Formula & Symmetry & Theory & Result & experimental value \\
\hline
pentanickel tetraphosphide & R3m & r²SCAN & mass density 6.45 g/cm³; cohesive energy (E_coh) 4.49 eV per atom; DOS at the Fermi level 0.322 per eV per atom & - \\
Sr2AlIrS5 & P3m1 & r²SCAN & mass density 4.57 g/cm³; energy relative to competing phases 260 meV per atom; cohesive energy (E_coh) 4.59 eV per atom & - \\
V3Ni2Si & Fd-3m & GGA-PBEsol & mass density 6.82 g/cm³; energy relative to competing phases 108 meV per atom; DOS at the Fermi level 1.29 per eV per atom & - \\
Mn4Fe5 & I4/mmm & r²SCAN & mass density 7.24 g/cm³; energy relative to competing phases 32 meV per atom; cohesive energy (E_coh) 3.99 eV per atom; DOS at the Fermi level 0.70 per eV per atom & - \\
Zn2Al2O5 & P63/mmc & r²SCAN & mass density 4.31 g/cm³; energy relative to competing phases 230 meV per atom; cohesive energy (E_coh) 5.09 eV per atom & - \\
La3Sn & Cmcm & r²SCAN & mass density 6.86 g/cm³; energy relative to competing phases 6 meV per atom; cohesive energy (E_coh) 4.30 eV per atom; DOS at the Fermi level 0.78 per eV per atom & - \\
MgRu2O5 & Imm2 & r²SCAN & mass density 5.99 g/cm³; energy relative to competing phases 141 meV per atom; cohesive energy (E_coh) 5.06 eV per atom; DOS at the Fermi level 0.19 per eV per atom & - \\
CaCu3GeTc3O12 & R-3 & r2SCAN+U & mass density 6.38 g/cm³; energy relative to competing phases 17 meV per atom & - \\
KLaNiN2 & Pmmn & r²SCAN & mass density 4.25 g/cm³; energy relative to competing phases 94 meV per atom; cohesive energy (E_coh) 4.42 eV per atom; DOS at the Fermi level 0.29 per eV per atom & - \\
Ag3PdGaO4 & P31m & r²SCAN & mass density 7.90 g/cm³; energy relative to competing phases 98 meV per atom; cohesive energy (E_coh) 3.72 eV per atom; DOS at the Fermi level 0.16 per eV per atom & - \\
BaSe2S & Cmm2 & r2SCAN+rVV10 & mass density 5.07 g/cm³; energy relative to competing phases 7 meV per atom; cohesive energy (E_coh) 3.96 eV per atom & - \\
copper(II) arsenate & P-1 & r2SCAN+rVV10 & mass density 5.18 g/cm³; cohesive energy (E_coh) 4.29 eV per atom & Cu3(AsO4)2 (synthetic monoclinic P21/c): density = 5.032 g/cm³ (X-ray density from cell) \\